CMo₂ (space group P3̄m1) / DFT (PBEsol) / density of states within about 0.4 eV of the Fermi level 0.524 states/eV per atom
CoRhPt₄ (space group Cmmm), superlattice, 1/1 stacking / DFT (r2SCAN) / volume 14.5 Å³/atom
Ti2TaWMo2Co2 (space group Pmm2), 1 + 1 superlattice / MACE-MPA-0 (machine-learned potential) / shear modulus (Hill average) 68.32 GPa / Young's modulus (Hill average) 183.4 GPa / Poisson's ratio (Hill average) 0.343 / longitudinal speed of sound in a polycrystal 5.181 km/s / transverse speed of sound in a polycrystal 2.535 km/s / elastic Debye temperature 343.4 K
SbP5 (space group Cm) / RPA@r2SCAN (remark: doubtful: it includes the strain energy of another functional's geometry) / formation energy 0.13 eV/atom
ZnCdGa₂O₅ (space group R3m), superlattice, 1/1 stacking / DFT (PBEsol) / formation energy -1.57 eV/atom
V₂Ru₄ZnSi (space group P4/nmm), superlattice, 2/2 stacking / DFT (PBEsol) / volume 12.9 Å³/atom
CrB-type YGe (space group Cmcm) / MACE-MPA-0 (machine-learned potential) / formation energy -0.91 eV/atom
NaCuMnTe₂ (space group P3m1) / DFT (PBEsol) / formation energy -0.28 eV/atom
TiNbFe3Pt3 (space group Pmm2), 1 + 1 superlattice / MACE-MPA-0 (machine-learned potential) / volume 14.2 Å³/atom
VWB₄ (space group Pmma), superlattice, 2/2 stacking / DFT (PBEsol) / volume 8.2 Å³/atom
Mg₂ZnCdSSe₃ (space group Cm), superlattice, 1/1 stacking / hybrid DFT (HSE06) / volume 25.2 Å³/atom
Y2Co4SiGe (space group C2/m), 2 + 2 superlattice / DFT (r2SCAN) / density of states within about 0.4 eV of the Fermi level 0.565 states/eV per atom / spin polarisation near the Fermi level -18.61 % / largest spin moment on one atom 1.373 μB
Ti6HfAl (space group P-3m1), 2 + 2 superlattice / DFT (r2SCAN) / density of states within about 0.4 eV of the Fermi level 1.016 states/eV per atom
Ba₂RuNbO₆ (space group Fm3̄m) / DFT (PBEsol) / net magnetic moment 0.10 μB/atom
rock-salt ZrC / PET-MAD-S 1.6 (machine-learned potential) / bulk modulus 210 GPa; vs expt.: bulk modulus 226 GPa (initial value from lattice parameter compression, shock-based marker pressure scale, high-pressure X-ray diffraction)
TiRh₄Zn₂Al (space group P4/mmm) / PET-MAD-S 1.6 (machine-learned potential) / formation energy -0.85 eV/atom